formula; system; theory; remark; initial-state term of ΔEB(Al 2p) relative to the same atom in the defect-free model [eV]; core-hole screening contribution to the Al 2p shift with respect to the same atom in the absence of the defect [eV]
Al₂O₃/Si(001) interface; "Al atom (bonded to 4 O at 1.71 to 1.86 Å; 4.5 Å from the defect's centre; 3.2 Å into the amorphous Al2O3 from the interface) at a Si dangling bond (backed by two Si and one O) (charge 0; spin moment 1 μB; 0.6 Å into the Si from the interface) in a stack"; PBEsol ΔSCF on HSE06 geometries; "atoms' shifts narrowly missed their lab check; one small model of the interface; the frozen core made Al's shifts 12% off in test molecules"; 0.00; -0.05